We ran DFT-r2SCAN on the neutral point defect Pb$_{\mathrm{S}}$ in Cs$_{2}$Pb$_{2}$STe$_{2}$ (space group C2/m, No. 12) (supercell of 28 atoms) and found that its mean outward NN displacement Δr around the defect is 0.376 angstrom and its maximum host-atom displacement Δr$_{max}$ is 0.430 angstrom.
When a (010) film of Al$_{2}$BAs$_{3}$ (thickness t ≈ 11 Å (ordered-cell indices), Sb substitution at the outermost As sites) is calculated with DFT-HSE06, the theoretical band gap E$_{g}$ is 0.00 eV.
When the (110) surface of MgYPdAg (space group F-43m) (16.8 Å film) is calculated with r2SCAN+D3(BJ), the theoretical band gap E$_{g}$ is 0.00 eV.
When ordered Ba$_{2}$VSe$_{2.5}$S$_{1.5}$ (space group P1, No. 1) is calculated with vdW-DF2 (remark: doubtful: it includes the strain energy of another functional's geometry), the formation energy from the elements is -1.70 eV per atom.